Calculations on an O atom (bonded to 1 In, 1 Ga and 1 Zn; 2.60 Å from the defect) at an O vacancy holding two H (charge 0; as two H on metals; the missing O was bonded to 1 In, 2 Ga and 1 Zn; nearest metals Zn at 1.9 Å, Ga at 2.0 Å, In at 2.2 Å, Ga at 3.0 Å and Ga at 3.2 Å) in amorphous 1:2:1 indium-gallium-zinc oxide with LAK on r2SCAN geometries (remark: such values missed their lab check; a learned potential made the glass; includes a lasting rearrangement of the glass) yield a quadrupole coupling C_Q of ¹⁷O of 4.59 MHz.

With HSE06 on r2SCAN geometries, we obtain for an O atom (bonded to 4 In at 2.10 to 2.26 Å) (the lower in coupling of 2 such) in amorphous 10:1:1 indium-gallium-zinc oxide (defect-free, quenched sample 3) (remark: such values missed their lab check; a learned potential made the glass) a quadrupole coupling C_Q of ¹⁷O of -1.96 MHz.